Computed values

crystal, symmetry, system, method, remark, result
Bi7As3, Cm, -, DFT (r2SCAN), doubtful, density of states within about 0.2 eV of the Fermi energy 0.107 states/eV per atom
HfSiCSn, "P3m1, no. 156", -, DFT (LDA), -, density of states within about 0.2 eV of the Fermi energy 0.387 states/eV per atom
tetragonal zinc fluoride, -, +3% axial strain along [001] at fixed cross-section, DFT (PBE), -, average nearest-neighbour interatomic distance 2.066 Å; distance from fluorine to the closest atom in its first coordination shell 2.066 Å; longest center-to-vertex distance in the F coordination polyhedron 2.105 Å
germanium carbide, "P-6m2, no. 187", -, DFT (LDA), -, atomic volume 14.9 A^3/atom
YAlN2, P3m1, -, DFT (PBE), -, K0 130 GPa
In2GaAlS6, P-6m2, -, MACE-MPA-0 (machine-learned potential), -, atomic volume 21.2 A^3/atom
NbZrO4, "P-4m2, no. 115", -, TPSS, -, density of states within about 0.2 eV of the Fermi energy 0.643 states/eV per atom
MnBi2S4, -, 2D slab, DFT (PBE), -, IP 5.50 eV
SnGeO2, "Cm, no. 8", -, DFT (LDA), doubtful: it includes the strain energy of another functional's geometry, formation energy from the elements -1.29 eV atom⁻¹
TiGe, "F-43m, no. 216", -, DFT (PBEsol), without LO-TO splitting, top zone-centre optical mode 252 cm⁻¹
IrCoNiSi6, "P3m1, no. 156", -, DFT (PBEsol), -, mass per unit volume 6.504 g/cm³; average nearest-neighbour interatomic distance 2.316 Å; lattice parameter a 3.848 Å; cell parameter along the c axis 9.521 Å; average distance from the Ir site to its 8 nearest neighbors 2.433 Å
Pb8Cd2S5Te5, "Cm, no. 8", -, DFT (r2SCAN), doubtful: it includes the strain energy of another functional's geometry, formation energy from the elements -0.54 eV atom⁻¹